Relaxed structures from a DFT study of S on O's site near the interface of amorphous HfO2 on monolayer MoS2

They can include metastable forms and reference structures, such as a clean host or a free molecule. Learned potentials proposed many of the starting structures, and made any amorphous part.

A periodic cell (H8Hf46Mo16O95S33), relaxed in r2SCAN+rVV10:
198
Lattice="12.6898 0 0 0 10.9897 0 0 0 19.6023" pbc="T T T"
S 7.769 6.769 1.547
S 10.988 6.753 1.538
S 4.589 1.267 1.633
S 7.763 1.266 1.557
S 10.983 1.272 1.589
S 3.022 4.003 1.638
S 6.172 4.013 1.578
S 9.391 4.004 1.551
S 12.582 4.019 1.609
S 1.464 6.762 1.597
S 4.586 6.781 1.627
S 3.049 9.533 1.623
S 6.183 9.522 1.611
S 9.386 9.531 1.567
S 12.589 9.523 1.563
S 1.487 1.251 1.672
Mo 9.364 0.366 3.117
Mo 7.788 3.107 3.104
Mo 10.972 3.115 3.136
Mo 6.205 5.851 3.132
Mo 9.373 5.853 3.085
Mo 12.557 5.852 3.143
Mo 7.787 8.592 3.117
Mo 10.986 8.589 3.091
Mo 3.037 0.345 3.228
Mo 12.555 0.341 3.159
Mo 6.201 0.36 3.162
Mo 1.446 3.093 3.203
Mo 4.62 3.101 3.182
Mo 3.031 5.846 3.181
Mo 1.458 8.591 3.15
Mo 4.621 8.599 3.183
S 10.935 6.764 4.645
S 9.393 9.489 4.629
S 7.793 1.294 4.684
S 10.929 1.278 4.681
S 6.236 4.027 4.693
S 9.368 4.038 4.662
S 12.532 4.041 4.716
S 1.44 6.766 4.722
S 4.643 6.754 4.721
S 7.807 6.765 4.664
S 3.028 9.479 4.75
S 6.231 9.509 4.721
S 12.549 9.482 4.676
S 1.408 1.245 4.752
S 4.638 1.276 4.755
S 3.045 4.023 4.754
H 9.002 10.127 6.678
H 11.177 7.481 7.008
H 8.975 3.431 7.132
O 2.465 2.113 7.234
O 12.008 2.615 7.345
O 11.851 10.708 7.253
O 9.101 10.819 7.343
H 6.235 5.464 7.405
O 12.07 7.561 7.368
Hf 10.67 1.234 7.535
O 6.649 6.338 7.523
O 1.536 4.807 7.594
O 3.587 6.656 7.613
O 5.276 3.915 7.773
O 4.259 9.844 7.797
O 8.899 2.845 7.906
O 1.856 9.831 7.942
O 5.122 1.132 8.246
Hf 3.539 4.758 8.249
Hf 3.054 0.568 8.306
Hf 0.986 2.901 8.34
O 10.963 5.034 8.315
Hf 12.61 9.338 8.387
Hf 0.049 5.866 8.545
O 7.518 9.01 8.456
Hf 6.545 2.629 8.635
Hf 3.203 8.267 8.604
Hf 5.933 10.248 8.822
O 1.247 7.559 9.035
O 7.45 0.711 9.229
Hf 7.154 7.077 9.23
O 0.991 1.15 9.278
O 10.418 0.748 9.433
O 9.066 6.475 9.394
O 10.655 8.887 9.393
Hf 9.047 10.097 9.392
O 7.429 4.445 9.532
O 5.25 8.128 9.542
O 2.922 3.24 9.578
Hf 9.561 4.443 9.582
O 0.524 4.302 9.88
O 3.656 5.588 10.137
O 3.12 0.232 10.307
O 0.39 9.755 10.338
O 12.149 6.588 10.427
O 5.899 2.58 10.498
O 11.067 3.231 10.561
O 3.011 8.341 10.732
O 8.389 8.578 10.832
O 5.739 10.608 10.758
Hf 10.164 7.396 10.913
O 8.499 2.689 10.996
O 6.453 6.263 11.065
Hf 0.828 7.988 11.147
Hf 1.115 0.572 11.175
Hf 10.254 1.609 11.302
Hf 4.575 7.016 11.262
O 8.817 10.971 11.302
Hf 7.046 1.103 11.409
Hf 2.907 4.034 11.435
O 10.208 5.383 11.353
Hf 6.802 4.204 11.529
Hf 12.151 4.716 11.614
Hf 3.988 10.225 11.834
O 1.466 5.453 11.951
O 1.735 2.351 12.08
O 11.594 8.314 12.098
O 11.995 0.804 12.182
O 4.846 4.282 12.262
O 5.193 8.639 12.467
O 2.021 10.28 12.458
Hf 8.209 9.34 12.745
O 4.484 0.662 13.032
O 6.798 2.474 13.026
O 8.161 4.714 13.004
O 9.237 7.436 12.964
O 1.474 7.926 13.001
O 3.716 6.586 13.091
O 7.082 10.922 13.172
O 9.763 1.742 13.281
O 12.257 3.621 13.354
O 9.911 9.877 13.493
O 12.154 6.203 13.618
O 2.758 4.059 13.678
Hf 1.761 6.12 13.958
Hf 11.018 7.989 14.025
Hf 11.139 0.398 14.116
Hf 1.277 2.652 14.129
O 5.999 5.995 14.144
Hf 8.479 3.052 14.254
Hf 4.98 7.772 14.307
Hf 1.567 9.494 14.343
Hf 5.841 0.925 14.437
Hf 4.62 4.509 14.422
Hf 8.029 6.327 14.366
O 7.148 8.355 14.381
O 12.219 9.634 14.516
O 1.671 0.596 14.621
O 3.517 9.13 14.807
O 4.719 2.541 15.129
Hf 11.537 4.824 15.134
O 9.979 6.222 15.108
O 12.402 1.809 15.341
O 0.915 4.638 15.277
O 1.303 7.581 15.347
O 10.135 3.327 15.432
O 3.432 5.914 15.428
O 7.454 1.843 15.528
O 7.793 4.575 15.478
O 5.661 10.332 15.65
O 10.089 0.597 15.758
O 9.893 8.751 15.84
O 2.162 2.641 16.143
O 5.207 7.815 16.346
O 11.962 6.561 16.436
O 5.293 4.575 16.545
O 7.834 6.961 16.453
Hf 7.046 8.913 16.569
O 1.607 9.722 16.594
Hf 1.228 0.729 16.661
Hf 3.877 9.576 16.812
Hf 11.089 2.133 16.971
Hf 4.169 2.512 17.084
O 11.839 4.083 17.086
Hf 10.142 7.156 17.086
O 8.024 10.56 17.103
O 3.32 0.567 17.22
Hf 0.784 7.8 17.215
O 12.012 0.153 17.276
Hf 1.217 4.134 17.278
Hf 7.195 5.098 17.304
Hf 10.199 10.226 17.312
Hf 3.831 6.097 17.4
Hf 7.672 1.573 17.493
O 1.622 6.022 17.817
O 3.037 7.996 17.779
O 5.737 1.644 17.927
O 11.563 8.527 17.899
O 3.255 4.121 17.982
O 7.849 3.457 18.092
O 5.62 9.454 18.127
O 9.682 1.262 18.17
O 9.162 5.697 18.212
O 8.905 8.557 18.221
O 5.683 6.126 18.497
H 5.817 10.294 18.564
S 0.526 2.194 18.66
H 9.537 4.926 18.654
H 5.856 6.885 19.067
H 8.808 8.43 19.172

A periodic cell (H8Hf46Mo16O95S33, charge +1, net moment 1 μB), relaxed in r2SCAN+rVV10:
198
Lattice="12.6898 0 0 0 10.9897 0 0 0 19.6023" pbc="T T T"
S 7.722 1.5 1.534
S 9.344 4.221 1.549
S 7.728 6.984 1.518
S 10.933 6.967 1.505
S 9.335 9.766 1.518
S 12.538 9.751 1.504
S 1.431 1.517 1.629
S 4.562 1.507 1.583
S 10.921 1.51 1.56
S 2.981 4.242 1.603
S 6.14 4.234 1.559
S 12.522 4.248 1.582
S 1.414 6.984 1.553
S 4.551 7.006 1.581
S 3.008 9.757 1.56
S 6.143 9.76 1.567
Mo 10.939 8.816 3.038
Mo 6.157 0.59 3.125
Mo 9.317 0.59 3.086
Mo 12.501 0.569 3.103
Mo 4.575 3.329 3.146
Mo 7.742 3.329 3.097
Mo 10.926 3.336 3.128
Mo 2.991 6.08 3.14
Mo 6.159 6.078 3.103
Mo 9.325 6.076 3.068
Mo 12.508 6.081 3.111
Mo 1.414 8.824 3.091
Mo 4.577 8.83 3.129
Mo 7.742 8.819 3.071
Mo 3.001 0.578 3.158
Mo 1.399 3.34 3.166
S 7.755 7 4.636
S 10.892 7.004 4.609
S 9.35 9.707 4.578
S 12.508 9.707 4.616
S 1.37 1.473 4.687
S 4.584 1.498 4.71
S 7.746 1.506 4.666
S 10.889 1.478 4.66
S 3.003 4.256 4.72
S 6.179 4.258 4.67
S 9.323 4.264 4.657
S 12.49 4.272 4.699
S 1.4 7.005 4.676
S 4.593 6.995 4.683
S 2.983 9.722 4.688
S 6.183 9.734 4.675
H 8.983 10.106 6.68
H 11.216 7.425 6.99
H 8.986 3.391 7.143
O 2.476 2.047 7.234
O 12.026 2.567 7.34
O 11.844 10.653 7.256
H 6.254 5.403 7.393
O 12.1 7.503 7.373
O 9.096 10.787 7.354
Hf 10.679 1.192 7.539
O 6.676 6.272 7.514
O 1.551 4.747 7.61
O 3.606 6.589 7.621
O 5.287 3.849 7.772
O 4.267 9.777 7.8
O 8.919 2.796 7.911
O 1.864 9.766 7.943
O 5.131 1.065 8.248
Hf 3.064 0.503 8.308
Hf 0.999 2.839 8.341
Hf 3.553 4.694 8.258
O 10.981 4.977 8.329
Hf 12.619 9.284 8.389
O 7.531 8.948 8.459
Hf 6.552 2.566 8.637
Hf 0.067 5.807 8.559
Hf 3.214 8.202 8.605
Hf 5.942 10.182 8.823
O 1.262 7.498 9.052
O 7.454 0.649 9.243
Hf 7.165 7.011 9.224
O 0.996 1.085 9.279
O 10.422 0.695 9.434
O 9.078 6.412 9.4
O 10.667 8.826 9.4
Hf 9.059 10.038 9.393
O 7.44 4.38 9.536
O 5.262 8.059 9.542
O 2.936 3.168 9.589
Hf 9.574 4.385 9.586
O 0.54 4.232 9.896
O 3.661 5.519 10.152
O 3.122 0.164 10.313
O 0.399 9.691 10.345
O 12.174 6.518 10.447
O 5.906 2.517 10.503
O 11.077 3.168 10.572
O 3.027 8.282 10.74
O 8.402 8.509 10.838
O 5.741 10.535 10.763
Hf 10.179 7.331 10.911
O 8.5 2.627 11.011
O 6.462 6.194 11.065
Hf 1.126 0.506 11.173
Hf 0.851 7.929 11.155
Hf 10.25 1.55 11.299
Hf 4.589 6.951 11.259
O 8.821 10.907 11.306
Hf 7.046 1.033 11.408
Hf 2.918 3.96 11.444
O 10.226 5.322 11.362
Hf 6.811 4.14 11.53
Hf 12.165 4.642 11.624
Hf 3.99 10.152 11.836
O 1.472 5.373 11.98
O 1.746 2.274 12.105
O 11.616 8.238 12.106
O 11.995 0.739 12.172
O 4.855 4.195 12.275
O 5.193 8.566 12.487
O 2.019 10.207 12.471
Hf 8.204 9.264 12.744
O 4.485 0.586 13.044
O 6.804 2.405 13.043
O 8.176 4.647 13.011
O 9.249 7.361 12.976
O 1.496 7.846 13.022
O 3.732 6.491 13.085
O 7.086 10.85 13.175
O 9.777 1.691 13.291
O 12.297 3.567 13.394
O 9.911 9.798 13.485
O 2.764 3.986 13.711
O 12.172 6.13 13.688
Hf 1.772 6.043 13.972
Hf 11.019 7.938 14.017
Hf 11.152 0.322 14.079
Hf 1.292 2.572 14.148
O 6.031 5.917 14.144
Hf 8.475 2.983 14.243
Hf 4.976 7.673 14.312
Hf 5.846 0.852 14.437
Hf 4.636 4.439 14.424
Hf 8.059 6.256 14.384
O 7.16 8.279 14.396
Hf 1.571 9.418 14.357
O 12.229 9.586 14.508
O 1.717 0.514 14.657
O 3.506 9.016 14.839
O 4.718 2.466 15.145
O 10.042 6.176 15.147
Hf 11.592 4.764 15.193
O 12.398 1.679 15.32
O 0.958 4.577 15.346
O 10.161 3.283 15.437
O 3.462 5.881 15.424
O 1.204 7.493 15.374
O 7.467 1.765 15.541
O 7.848 4.508 15.489
O 10.086 0.475 15.738
O 5.661 10.258 15.658
O 9.954 8.663 15.851
O 2.136 2.545 16.201
O 5.221 7.722 16.356
O 5.333 4.528 16.527
O 7.867 6.892 16.475
Hf 7.048 8.825 16.557
O 1.597 9.648 16.609
Hf 1.231 0.638 16.673
O 11.991 6.275 16.702
Hf 3.895 9.51 16.823
Hf 10.981 2.018 16.893
Hf 4.177 2.408 17.093
Hf 10.182 7.068 17.119
O 8.047 10.446 17.115
O 3.319 0.481 17.243
O 11.97 3.761 17.186
Hf 1.292 4.082 17.34
Hf 7.224 5.013 17.313
Hf 0.83 7.706 17.26
Hf 10.223 10.132 17.321
O 12.016 0.196 17.371
Hf 3.896 6.048 17.399
Hf 7.648 1.465 17.505
O 3.051 7.942 17.783
O 11.64 8.492 17.842
O 1.736 5.946 17.863
O 5.727 1.542 17.954
O 3.324 4.036 17.977
O 7.863 3.351 18.074
O 5.638 9.345 18.13
O 9.658 1.161 18.164
O 9.187 5.604 18.217
O 9.011 8.478 18.27
O 5.725 6.051 18.515
H 5.842 10.157 18.614
H 9.555 4.854 18.7
S 0.731 2.106 18.898
H 5.909 6.805 19.089
H 8.895 8.341 19.216

A periodic cell (H8Hf46Mo16O95S33, charge +2), relaxed in r2SCAN+rVV10:
198
Lattice="12.6898 0 0 0 10.9897 0 0 0 19.6023" pbc="T T T"
S 1.662 1.281 1.549
S 7.899 1.297 1.52
S 11.111 1.3 1.483
S 9.526 4.037 1.496
S 0.048 4.053 1.487
S 1.642 6.797 1.532
S 7.908 6.803 1.533
S 11.122 6.779 1.469
S 0.051 9.52 1.472
S 9.524 9.553 1.516
S 4.79 1.295 1.604
S 3.225 4.061 1.573
S 6.332 4.056 1.558
S 4.763 6.826 1.624
S 3.241 9.541 1.582
S 6.345 9.55 1.6
Mo 9.523 0.397 3.047
Mo 12.688 0.355 3.03
Mo 11.135 3.137 3.038
Mo 0.023 5.878 3.047
Mo 9.53 5.88 3.04
Mo 11.142 8.615 3.022
Mo 3.216 0.366 3.145
Mo 6.365 0.39 3.148
Mo 4.779 3.131 3.149
Mo 7.946 3.135 3.068
Mo 1.613 3.153 3.08
Mo 3.192 5.88 3.138
Mo 6.364 5.882 3.129
Mo 1.616 8.625 3.085
Mo 7.95 8.623 3.1
Mo 4.781 8.63 3.176
S 1.553 1.288 4.6
S 7.976 1.325 4.645
S 11.102 1.307 4.589
S 0.008 4.061 4.611
S 9.554 4.054 4.603
S 11.112 6.788 4.573
S 0.012 9.532 4.597
S 9.576 9.533 4.586
S 4.779 1.302 4.72
S 3.175 4.045 4.695
S 6.396 4.044 4.675
S 1.575 6.797 4.654
S 4.784 6.779 4.712
S 7.983 6.79 4.65
S 3.164 9.526 4.705
S 6.396 9.54 4.712
H 8.938 10.135 6.679
H 11.166 7.519 6.978
H 8.892 3.453 7.109
O 2.376 2.115 7.201
O 11.788 10.731 7.232
O 11.929 2.651 7.319
O 9.033 10.838 7.333
H 6.184 5.504 7.379
O 12.051 7.601 7.355
Hf 10.607 1.252 7.516
O 6.601 6.375 7.51
O 1.487 4.836 7.579
O 3.531 6.697 7.609
O 5.219 3.951 7.763
O 4.202 9.876 7.809
O 8.826 2.885 7.896
O 1.802 9.861 7.942
Hf 3.484 4.798 8.241
Hf 2.991 0.602 8.302
O 5.059 1.169 8.254
Hf 0.915 2.929 8.299
O 10.931 5.089 8.305
Hf 12.557 9.376 8.381
Hf 0.017 5.913 8.537
O 7.451 9.041 8.47
Hf 6.477 2.667 8.634
Hf 3.148 8.298 8.612
Hf 5.872 10.285 8.828
O 1.198 7.596 9.061
O 7.388 0.742 9.245
Hf 7.09 7.103 9.222
O 0.915 1.193 9.272
O 10.346 0.79 9.418
O 9.008 6.518 9.374
O 10.598 8.919 9.386
Hf 8.988 10.125 9.392
O 7.368 4.481 9.538
Hf 9.506 4.49 9.538
O 2.874 3.259 9.559
O 5.181 8.145 9.558
O 0.498 4.334 9.877
O 3.579 5.62 10.139
O 3.036 0.254 10.31
O 0.339 9.784 10.338
O 12.1 6.622 10.433
O 5.842 2.615 10.511
O 11 3.264 10.513
O 2.95 8.374 10.766
O 8.335 8.606 10.838
O 5.662 10.639 10.768
Hf 10.107 7.426 10.898
O 8.421 2.721 11.022
O 6.396 6.284 11.077
Hf 1.04 0.6 11.158
Hf 0.775 8.027 11.166
O 8.762 0.013 11.316
Hf 10.177 1.66 11.28
O 10.141 5.407 11.325
Hf 4.517 7.029 11.262
Hf 6.982 1.125 11.408
Hf 2.829 4.051 11.411
Hf 6.751 4.232 11.529
Hf 12.088 4.744 11.568
Hf 3.905 10.232 11.818
O 1.399 5.486 11.976
O 1.679 2.365 12.09
O 11.536 8.374 12.079
O 11.906 0.834 12.161
O 4.768 4.295 12.265
O 5.123 8.656 12.488
O 1.935 10.315 12.483
Hf 8.124 9.359 12.744
O 8.123 4.72 13.031
O 9.182 7.456 12.973
O 4.374 0.643 13.068
O 6.724 2.494 13.066
O 3.651 6.58 13.104
O 1.399 7.956 13.065
O 6.996 10.944 13.174
O 9.699 1.815 13.3
O 12.18 3.594 13.303
O 12.047 6.188 13.538
O 9.81 9.888 13.541
O 2.652 4.093 13.698
Hf 1.667 6.156 13.959
Hf 10.966 8.072 13.999
Hf 11.059 0.444 14.077
Hf 1.206 2.654 14.123
O 5.952 6.005 14.158
Hf 8.372 3.044 14.272
Hf 4.905 7.775 14.306
Hf 5.737 0.945 14.435
Hf 4.52 4.546 14.393
Hf 7.985 6.341 14.375
O 7.103 8.358 14.402
Hf 1.481 9.578 14.367
O 12.161 9.739 14.452
O 1.623 0.651 14.677
O 3.384 9.039 14.863
Hf 11.435 4.814 14.957
O 4.621 2.588 15.112
O 10.022 6.3 15.116
O 12.283 1.77 15.324
O 0.767 4.614 15.267
O 3.307 5.975 15.437
O 0.837 7.544 15.418
O 10.105 3.357 15.546
O 7.777 4.587 15.493
O 7.386 1.809 15.559
O 5.591 10.31 15.632
O 10.039 0.503 15.783
O 10.048 8.669 15.901
O 2.012 2.704 16.224
O 5.157 7.793 16.347
O 5.192 4.592 16.55
O 7.817 6.939 16.46
Hf 6.975 8.854 16.556
O 1.554 9.82 16.591
Hf 1.083 0.854 16.718
Hf 3.864 9.651 16.794
O 11.7 5.473 16.915
O 3.295 0.633 17.027
Hf 10.877 2.047 16.973
Hf 4.07 2.612 17.081
Hf 10.199 6.947 17.135
O 7.989 10.465 17.127
Hf 1.055 4.286 17.26
Hf 7.133 5.071 17.314
Hf 0.917 7.96 17.309
Hf 10.132 10.142 17.323
Hf 3.78 6.145 17.402
O 11.933 0.197 17.454
Hf 7.532 1.504 17.524
O 12.523 2.832 17.822
O 1.605 6.145 17.831
O 3.035 8.093 17.803
O 11.687 8.213 17.846
O 5.608 1.697 17.934
O 7.808 3.396 18.028
O 3.082 4.21 17.953
O 5.577 9.421 18.123
O 9.545 1.191 18.197
O 9.04 8.448 18.242
O 9.023 5.676 18.297
O 5.636 6.107 18.492
H 5.795 10.177 18.682
H 9.369 4.916 18.783
H 5.815 6.822 19.116
S 2.3 1.018 19.188
H 8.885 8.304 19.181

A periodic cell (H8Hf46Mo16O95S33, charge +2), relaxed in r2SCAN+rVV10:
198
Lattice="12.6898 0 0 0 10.9897 0 0 0 19.6023" pbc="T T T"
S 7.666 1.559 1.535
S 1.349 7.045 1.538
S 7.67 7.041 1.511
S 10.869 7.028 1.503
S 2.937 9.825 1.542
S 9.275 9.83 1.514
S 12.463 9.817 1.514
S 1.357 1.6 1.623
S 4.494 1.57 1.571
S 10.854 1.57 1.584
S 2.915 4.301 1.602
S 6.083 4.287 1.555
S 9.286 4.275 1.559
S 12.462 4.288 1.574
S 4.49 7.064 1.56
S 6.08 9.827 1.555
Mo 10.873 8.875 3.042
Mo 2.931 0.644 3.139
Mo 9.251 0.646 3.097
Mo 12.438 0.63 3.116
Mo 6.09 0.652 3.115
Mo 4.513 3.389 3.138
Mo 7.68 3.387 3.1
Mo 10.863 3.395 3.141
Mo 2.93 6.143 3.125
Mo 6.095 6.139 3.09
Mo 9.263 6.135 3.069
Mo 12.447 6.137 3.096
Mo 1.349 8.885 3.079
Mo 4.511 8.893 3.108
Mo 7.677 8.879 3.06
Mo 1.339 3.408 3.179
S 7.686 7.063 4.627
S 10.835 7.059 4.607
S 9.277 9.759 4.577
S 12.448 9.759 4.617
S 1.315 1.535 4.686
S 10.823 1.534 4.676
S 4.516 1.556 4.697
S 7.673 1.562 4.669
S 2.952 4.325 4.716
S 6.112 4.322 4.663
S 9.256 4.325 4.664
S 12.429 4.34 4.702
S 1.34 7.065 4.66
S 4.53 7.063 4.665
S 2.92 9.786 4.67
S 6.114 9.793 4.659
H 8.995 10.111 6.686
H 11.268 7.405 6.941
H 9.003 3.377 7.146
O 2.502 2.031 7.224
O 12.043 2.564 7.34
O 11.861 10.654 7.268
H 6.286 5.381 7.391
O 12.133 7.486 7.365
O 9.12 10.779 7.371
Hf 10.694 1.193 7.547
O 6.707 6.248 7.525
O 1.574 4.735 7.606
O 3.633 6.574 7.615
O 5.318 3.833 7.773
O 4.293 9.762 7.801
O 8.944 2.785 7.917
O 1.888 9.751 7.944
O 5.16 1.049 8.247
Hf 3.58 4.679 8.24
Hf 3.089 0.491 8.299
Hf 1.025 2.825 8.323
O 11.01 4.966 8.342
Hf 12.639 9.273 8.371
O 7.558 8.937 8.464
Hf 6.576 2.547 8.633
Hf 0.097 5.798 8.553
Hf 3.238 8.186 8.596
Hf 5.968 10.169 8.819
O 1.287 7.486 9.056
Hf 7.19 7.006 9.222
O 7.482 0.635 9.261
O 1.023 1.073 9.268
O 9.097 6.389 9.412
O 10.692 8.805 9.404
Hf 9.09 10.026 9.398
O 10.441 0.693 9.451
O 7.475 4.338 9.548
O 5.285 8.039 9.543
O 2.968 3.147 9.574
Hf 9.604 4.369 9.587
O 0.575 4.215 9.893
O 3.674 5.501 10.143
O 3.146 0.155 10.313
O 0.405 9.683 10.333
O 5.935 2.493 10.509
O 12.207 6.505 10.454
O 11.104 3.146 10.585
O 3.052 8.262 10.736
O 8.43 8.493 10.844
O 5.761 10.516 10.761
Hf 10.207 7.314 10.906
O 8.527 2.601 11.065
O 6.482 6.166 11.06
Hf 0.881 7.931 11.144
Hf 1.156 0.484 11.15
Hf 4.611 6.926 11.248
Hf 10.272 1.531 11.319
O 8.853 10.885 11.324
Hf 7.07 1.007 11.409
Hf 2.935 3.94 11.416
O 10.259 5.306 11.366
Hf 6.832 4.117 11.524
Hf 12.195 4.626 11.605
Hf 4.016 10.12 11.823
O 1.495 5.343 11.99
O 1.747 2.267 12.086
O 11.641 8.22 12.124
O 12.033 0.721 12.188
O 4.867 4.167 12.27
O 2.029 10.148 12.437
O 5.221 8.537 12.477
Hf 8.236 9.245 12.744
O 8.2 4.621 13.013
O 9.273 7.343 12.981
O 1.528 7.804 13.017
O 4.494 0.525 13.074
O 6.814 2.375 13.068
O 3.763 6.462 13.094
O 7.106 10.822 13.176
O 9.819 1.649 13.343
O 12.316 3.57 13.411
O 9.942 9.785 13.513
O 2.773 3.959 13.717
O 12.198 6.126 13.716
Hf 1.815 6.017 13.97
Hf 11.028 7.928 14.019
Hf 11.217 0.284 14.073
Hf 1.299 2.566 14.108
Hf 8.48 2.949 14.235
O 6.051 5.878 14.157
Hf 5.018 7.649 14.301
Hf 1.614 9.37 14.326
Hf 5.868 0.816 14.444
Hf 4.657 4.401 14.405
Hf 8.077 6.219 14.377
O 7.186 8.238 14.386
O 12.268 9.542 14.541
O 1.746 0.51 14.566
O 3.546 8.997 14.832
O 4.751 2.444 15.128
Hf 11.617 4.786 15.19
O 10.057 6.169 15.156
O 12.441 1.667 15.353
O 10.189 3.291 15.445
O 0.979 4.571 15.386
O 3.487 5.822 15.44
O 1.255 7.463 15.377
O 7.851 4.463 15.488
O 7.526 1.708 15.567
O 5.731 10.217 15.67
O 10.27 0.371 15.821
O 9.848 8.655 15.893
O 2.17 2.541 16.235
O 5.259 7.692 16.342
O 7.876 6.833 16.474
Hf 7.106 8.78 16.549
Hf 1.388 0.622 16.567
O 5.327 4.442 16.574
O 1.636 9.631 16.575
O 12 6.285 16.713
Hf 3.965 9.466 16.816
Hf 10.963 2.066 16.879
O 3.418 0.467 17.137
Hf 4.244 2.454 17.095
Hf 10.175 7.056 17.124
Hf 0.856 7.707 17.248
O 8.074 10.423 17.178
O 12.009 3.731 17.287
Hf 1.281 4.067 17.326
Hf 7.246 4.976 17.318
Hf 3.9 6.01 17.413
Hf 10.165 10.106 17.396
O 12.169 0.364 17.547
Hf 7.654 1.442 17.544
O 1.735 5.921 17.827
O 3.069 7.91 17.765
O 11.64 8.558 17.792
O 5.746 1.57 17.994
O 3.287 3.994 18.042
O 7.947 3.324 18.056
O 5.694 9.257 18.13
O 9.7 1.132 18.164
O 9.195 5.589 18.22
O 8.992 8.423 18.3
O 5.737 6.019 18.504
H 9.564 4.866 18.743
H 5.908 9.994 18.717
S 0.397 1.129 18.894
H 5.922 6.77 19.082
H 8.822 8.249 19.233
